Simulation summary

Al2AsSb [#115] was studied in RPBE, where its incompressibility equals 54 GPa.
HfZrTi2O8 [#6] (uniaxial strain ∥ [001]: -1%) was studied in PBEsol, where its energy relative to the unstrained structure equals 0.268 meV atom⁻¹ and its tension-positive uniaxial stress equals -0.397 GPa.